{"formula": "extra Ru atom in borosilicate glass with four B to 15 Si", "case": "charge 0, mean over cells' lowest sites", "xc": "DD-PBE0 on r2SCAN geometries", "remark": "not checked against measurements; the glass is a bond-switching model", "solution energy (atomic Ru reference) [eV]": -0.09}
{"formula": "extra In atom in amorphous SiOₓ with x = 1.5", "case": "charge +1, Fermi level at mid-gap, mean over cells' lowest sites", "xc": "DFT (r2SCAN)", "remark": "not checked against measurements; the glass is a bond-switching model", "E_sol (ref. bulk In) [eV]": 1.17, "solution energy (atomic In reference) [eV]": -1.22}
{"formula": "interstitial In in amorphous Si2N2O", "case": "charge 0, mean over cells' lowest sites", "xc": "PBEsol on r2SCAN geometries", "remark": "not checked against measurements; a learned potential made the glass; charge or spin leaves the guest in some cells; the guest binds to a flaw of the glass in some cells", "E_sol (ref. bulk In) [eV]": 1.78, "solution energy (atomic In reference) [eV]": -0.95}
{"formula": "TiAlN2", "sg": "I41/amd", "case": "Sn on Al's site, an ordered alloy", "xc": "DFT (r2SCAN)", "remark": "not checked against measurements", "defect formation energy of dissolved Sn, chemical potentials fixed by bulk Sn and bulk Al [eV]": 5.62}
{"formula": "a-SiOCN containing 11 at.% H (Si40O40N18C10H14 cell)", "case": "one Kr atom, at one cell's lowest site, centred 2.8 Å from the nearest atom of the undisturbed glass, closest contact Kr to H 2.80 Å", "xc": "PBE0-D3(BJ) on r2SCAN+rVV10 geometries", "remark": "not checked against measurements; the glass is a bond-switching model", "ΔE_sol (free gas → dissolved state, negative if exothermic) [eV]": -0.35}
{"formula": "interstitial Al in amorphous Si2N2O", "case": "charge +1, Fermi level at mid-gap, mean over cells' lowest sites", "xc": "DD-PBE0 on r2SCAN geometries", "remark": "not checked against measurements; a learned potential made the glass; the guest binds to a flaw of the glass in some cells; the glass settled further in some cells", "solution energy (atomic Al reference) [eV]": -3.63}
{"formula": "Ti5Si3", "sg": "P63/mcm", "case": "Pt on Si's site", "xc": "DFT (r2SCAN)", "remark": "not checked against measurements; a lower electronic state may exist", "defect formation energy of dissolved Pt, chemical potentials fixed by bulk Pt and bulk Si [eV]": 0.45}
{"formula": "MoSi2", "sg": "I4/mmm", "case": "interstitial Au", "xc": "DFT (r2SCAN)", "remark": "not checked against measurements; may not be converged with the cell's size", "dissolution energy of Au, referenced to bulk Au [eV]": 5.92}